When Ag3Hg2In3Te8 (space group P-4, #81) is calculated with r2SCANh, the calculated band gap is 0.73 eV.
We ran HSE06 on KGa3 (space group I-4m2, #119) and found that its calculated band gap is 0.55 eV.
When Sr(OH)I (space group Pnma, #62) is calculated with HSE06, the calculated band gap is 4.87 eV.
When defect chalcopyrite CdGa2Te4 is calculated with DD-r2SCANH with spin-orbit coupling, the calculated band gap is 1.86 eV.
Experiment gives KNa2Sb (Fm-3m) a band gap of 1.0 eV (cubic, AlCu2Mn type, p-type). We ran GW (G0W0@HSE06) on KNa2Sb (space group Fm-3m, #225) (start: HSE06) and found that its calculated band gap is 2.05 eV.
Experimentally, Ba0.5Sr0.5TiO3 (alloy, Pm-3m) has an optical gap of 3.2 eV (film, spin-coated at 8000 rpm on Si, annealed at 850 C, Tauc plot from reflectance). We ran HSE06 on BaSrTi2O6 (space group I4mm, #107) and found that its calculated band gap is 3.38 eV.
We ran DD-RSH-CAM with spin-orbit coupling on Al2TeS2 (space group I41md, #109) and found that its calculated band gap is 4.01 eV.
When Rb2PbO3 (space group Cmc21, #36) is calculated with HSE06, the calculated band gap is 2.74 eV.
When TlEr3Te2 (space group Immm, #71) is calculated with HSE06 (remark: 4f levels left out), the calculated band gap is 0.00 eV.
We ran DD-r2SCANH on Li2CN2 (space group I4/mmm) and found that its calculated band gap is 6.64 eV.
We ran r2SCAN+rVV10 on HgInGa3As4S (space group R3m) and found that its calculated band gap is 0.16 eV.
When FeSb3O7 (space group C2221, #20) is calculated with HSE06, the calculated band gap is 0.46 eV.